DFT results

## surface reaction Si3H8(ad) → SiH3SiH2(ad) + SiH3(ad) on Si-terminated TiSi2(021) (C49 phase, axis order a < c < b)
rev-vdW-DF2 results
remark: this method missed its lab check; an adsorbate has partly split; further bonds break past the saddle
forward barrier Ea,fwd, referenced to the adsorbed reactant: 0.16 eV

## the reaction CH3CH(CH2)OH* → CH3C(CH2)OH* + H* on Rh(111)
RPBE//rev-vdW-DF2 results
forward barrier Ea,fwd, referenced to the adsorbed reactant: 0.75 eV

## the reaction CHC* → CH* + C* on Si-terminated TiSi(210) (axes b < c < a)
rev-vdW-DF2 results
remark: this method missed its lab check; the surface itself rearranges
forward barrier Ea,fwd, referenced to the adsorbed reactant: 1.08 eV

## scission of chemisorbed CNH2 into adsorbed CNH and adsorbed H on CsCl-type RuSi(110) with Ru/Si termination
RPBE//rev-vdW-DF2 results
forward barrier Ea,fwd, referenced to the adsorbed reactant: 1.30 eV

## SiBr4* → SiBr3* + Br* on the Si-terminated NbSi2(10-12) surface
RPBE//rev-vdW-DF2 results
remark: the reactant is unbound in this method, so this means little
forward barrier Ea,fwd, referenced to the adsorbed reactant: 0.55 eV

## *CH2OH → *HCHO + *H over Ir(211)
optB88-vdW//rev-vdW-DF2 results
remark: the same calculation in rev-vdW-DF2 missed its lab check
forward barrier Ea,fwd, referenced to the adsorbed reactant: 0.64 eV

## *CH3CHO → *CH3CO + *H over Ru(10-15)
RPBE//rev-vdW-DF2 results
forward barrier Ea,fwd, referenced to the adsorbed reactant: 0.08 eV
transition-state energy relative to the gas-phase reactant: -0.80 eV

## reaction Al(N(CH3)2)(CH3)* → Al(CH3)* + N(CH3)2* on Mo(110)
optB88-vdW//rev-vdW-DF2 results
remark: the same calculation in rev-vdW-DF2 missed its lab check
forward barrier Ea,fwd, referenced to the adsorbed reactant: 0.31 eV

## *Mo(NH)(PF3)2 → *Mo(PF3)2 + *NH on β-Mo2N(001) (Mo/N-terminated)
r2SCAN+rVV10//rev-vdW-DF2 results
remark: the same calculation in rev-vdW-DF2 missed its lab check
forward barrier Ea,fwd, referenced to the adsorbed reactant: 0.53 eV

## W(CH3)Br* dissociation into WBr* and CH3* on W(110)
r2SCAN+rVV10//rev-vdW-DF2 results
remark: the same calculation in rev-vdW-DF2 missed its lab check
forward barrier Ea,fwd, referenced to the adsorbed reactant: 0.98 eV

## dissociation of adsorbed CH2CCH2 into adsorbed CH2CCH and an adsorbed H atom on Si-terminated MnP-type RhSi(011) (axes b < a < c)
r2SCAN+rVV10//rev-vdW-DF2 results
remark: the same calculation in rev-vdW-DF2 missed its lab check
forward barrier Ea,fwd, referenced to the adsorbed reactant: 1.08 eV
transition-state energy relative to the gas-phase reactant: -0.99 eV

## reaction Ru(acac)2* → Ru(CH3C(O)CC(CH3)O)(acac)* + H* on Al-terminated RuAl(100), acac: acetylacetonate
r2SCAN+rVV10//rev-vdW-DF2 results
remark: the same calculation in rev-vdW-DF2 missed its lab check; the barrier may be too low, as DFT didn't follow the whole path
forward barrier Ea,fwd, referenced to the adsorbed reactant: 2.14 eV

## reaction star-C4* → CCC* + C* on Si-terminated tetragonal MoSi2(112), star-C4: three bare carbon atoms around a fourth
r2SCAN+rVV10//rev-vdW-DF2 results
remark: the same calculation in rev-vdW-DF2 missed its lab check; the surface itself rearranges
forward barrier Ea,fwd, referenced to the adsorbed reactant: 0.82 eV

## reaction cyclo[CCCHCHCH]* → CHCHCCCH* on Co/Si-terminated CoSi(100) precovered with 16.2 Si per nm², surface cell area 1.17 nm²
optB88-vdW//rev-vdW-DF2 results
remark: the same calculation in rev-vdW-DF2 missed its lab check on clean surfaces' barriers; the surface itself rearranges; the layer rearranges into a lower form than its reference; the barrier may be far too high, as the path may not begin at the reactant's lowest pose; the layer is metastable
forward barrier Ea,fwd, referenced to the adsorbed reactant: 2.82 eV

## scission of surface-bound Ti(HCl)(NH)Cl3 into surface-bound Ti(NH)Cl3 and HCl on the N/Ti termination of TiN(100)
rev-vdW-DF2 results
remark: this method missed its lab check; freeing the products takes more than this barrier; only an estimate, as no saddle converged; a reactant or product has no intact minimum
forward barrier Ea,fwd, referenced to the adsorbed reactant: 0.14 eV

## scission of surface-bound AlH(CH3)2 into surface-bound AlH(CH3) and CH3 on the Al/Sc termination of Al3Sc(111)
RPBE//rev-vdW-DF2 results
forward barrier Ea,fwd, referenced to the adsorbed reactant: 0.44 eV
transition-state energy relative to the gas-phase reactant: -0.45 eV

## the reaction ring-C6* → chain-C6* on Ni-terminated δ-Ni2Si(100) (axes b < a < c), chain-C6: a chain of bare carbon atoms, ring-C6: a ring of bare carbon atoms
rev-vdW-DF2 results
remark: this method missed its lab check
forward barrier Ea,fwd, referenced to the adsorbed reactant: 0.31 eV

## reaction NiO(dmap)* → NiO* + dmap* on Ni(111), dmap: 1-dimethylamino-2-propoxide
rev-vdW-DF2 results
remark: this method missed its lab check; the saddle has no imaginary mode on a rigid slab; DFT didn't follow the whole path
forward barrier Ea,fwd, referenced to the adsorbed reactant: 1.17 eV

## Ta(CH3)2* → Ta(CH2)(CH3)* + H* on the Si-terminated TaSi2(10-12) surface
optB88-vdW//rev-vdW-DF2 results
remark: the same calculation in rev-vdW-DF2 missed its lab check; the barrier may be too low, as DFT didn't follow the whole path
forward barrier Ea,fwd, referenced to the adsorbed reactant: 0.81 eV

## scission of surface-bound CH3NC(CH3)NC into surface-bound CH3CNCH3 and CN on the Al/Rh termination of RhAl(110)
r2SCAN+rVV10//rev-vdW-DF2 results
remark: the same calculation in rev-vdW-DF2 missed its lab check
forward barrier Ea,fwd, referenced to the adsorbed reactant: 0.64 eV

## the reaction H2* → 2 H* on Al/Co-terminated CoAl(110)
rev-vdW-DF2 results
remark: this method missed its lab check; it probably has a faster way to split; the saddle is mainly another motion than the bond's breaking
forward barrier Ea,fwd, referenced to the adsorbed reactant: 0.07 eV
transition-state energy relative to the gas-phase reactant: 0.03 eV

## the reaction CH2OH* → CHOH* + H* on Si-terminated NiSi2(111)
r2SCAN+rVV10//rev-vdW-DF2 results
remark: the same calculation in rev-vdW-DF2 missed its lab check
forward barrier Ea,fwd, referenced to the adsorbed reactant: 1.58 eV

## C2H5* → CH3CH* + H* on the Al-terminated Al3Ti(110) surface
RPBE//rev-vdW-DF2 results
forward barrier Ea,fwd, referenced to the adsorbed reactant: 1.39 eV

## CHCHO* dissociation into HCO* and CH* on Pt(111)
rev-vdW-DF2 results
remark: this method missed its lab check
forward barrier Ea,fwd, referenced to the adsorbed reactant: 0.82 eV

## SiH2I2* → SiH2I* + I* on the Si-terminated CoSi2(111) surface
r2SCAN+rVV10//rev-vdW-DF2 results
remark: the same calculation in rev-vdW-DF2 missed its lab check
forward barrier Ea,fwd, referenced to the adsorbed reactant: 0.24 eV
transition-state energy relative to the gas-phase reactant: -0.29 eV

## dissociation of adsorbed Cp into cyclo[CCHCHCHCH]* and H* on the Hf/N-terminated HfN(100) surface
optB88-vdW//rev-vdW-DF2 results
remark: the same calculation in rev-vdW-DF2 missed its lab check; the program warned about an electronic state
forward barrier Ea,fwd, referenced to the adsorbed reactant: 1.56 eV

## reaction cyclo[C(CCH)CCHCHCH]* → cyclo[C(C)CCHCHCH]* + CH* on Al/Ni-terminated NiAl(110)
rev-vdW-DF2 results
remark: this method missed its lab check
forward barrier Ea,fwd, referenced to the adsorbed reactant: 1.48 eV

## the reaction NH2N* → NH2* + N* on Cu(111)
optB88-vdW//rev-vdW-DF2 results
remark: the same calculation in rev-vdW-DF2 missed its lab check
forward barrier Ea,fwd, referenced to the adsorbed reactant: 1.23 eV